Q: What does r²SCAN give for M-yttrium orthoniobate?
A: The hole Frohlich coupling is 3.78, the hole polaron binding is 278 meV, the hole polaron mass is 6.7 m_e and the mean longitudinal polar phonon is 70 meV.